First-principles data

At the DFT-r2SCAN level, SrAlOsO5 (C2/c) shows a dNN(Al–O) of 1.77 Å, a dNN(Os–O) of 1.89 Å and a dNN(Sr–O) of 2.51 Å.

According to DFT-r2SCAN, Sc3ZrZn4 (P4/mmm) has a dNN(Sc–Zn) of 2.86 Å and a dNN(Zr–Zn) of 2.90 Å.

At the DFT-r2SCAN level, ZrCoPdAl (F-43m) shows a dNN(Co–Al) of 2.72 Å, a dNN(Pd–Al) of 2.72 Å and a dNN(Zr–Co) of 2.72 Å.

At the DFT-r2SCAN level, PdGa3 (Pnma) shows a dNN(Pd–Ga) of 2.53 Å.

According to DFT-r2SCAN, Mg7Pd (R-3m) has a dNN(Mg–Pd) of 2.76 Å and a Mg–Mg nearest-neighbor distance of 2.86 Å.

At the DFT-r2SCAN level, YPdGa2 (Cmcm) shows a Ga–Ga nearest-neighbor distance of 2.57 Å, a dNN(Pd–Ga) of 2.65 Å and a dNN(Y–Pd) of 2.93 Å.

According to DFT-r2SCAN, RaAg2O4 (I41/a) has a dNN(Ag–O) of 2.00 Å and a dNN(Ra–O) of 2.78 Å.

At the DFT-r2SCAN level, Ce6Pt11In14 (C2/m) shows a dNN(Pt–In) of 2.72 Å, a dNN(Ce–Pt) of 2.78 Å and a Pt–Pt nearest-neighbor distance of 2.80 Å.

At the DFT-r2SCAN level, Ca3MgPd4 (P4/mmm) shows a dNN(Mg–Pd) of 2.80 Å and a dNN(Ca–Pd) of 3.01 Å.

According to r2SCAN+rVV10, Fr2RbAs (P63/mmc) has a dNN(Rb–As) of 3.52 Å and a Fr–Fr nearest-neighbor distance of 3.90 Å.

At the DFT-r2SCAN level, Na2NiH4 (I4/mmm) shows a dNN(Ni–H) of 1.51 Å and a dNN(Na–H) of 2.42 Å.

At the DFT-r2SCAN level, Ce3Nd5N8 (R-3m) shows a dNN(Ce–N) of 2.52 Å and a dNN(Nd–N) of 2.56 Å.

At the r2SCAN+rVV10 level, RbKMgCl4 (I4mm) shows a dNN(Mg–Cl) of 2.46 Å, a dNN(K–Cl) of 3.15 Å and a dNN(Rb–Cl) of 3.16 Å.

According to r2SCAN+U, Na2GaVF8 (Cmmm) has a dNN(Ga–F) of 1.82 Å, a dNN(V–F) of 1.87 Å and a dNN(Na–F) of 2.21 Å.

According to DFT-r2SCAN, SrBi2PtO6 (R3) has a dNN(Pt–O) of 1.98 Å, a dNN(Sr–O) of 2.35 Å and a dNN(Bi–O) of 2.36 Å.

According to DFT-r2SCAN, Cu2PdSe3 (C2/m) has a dNN(Cu–Se) of 2.38 Å and a dNN(Pd–Se) of 2.54 Å.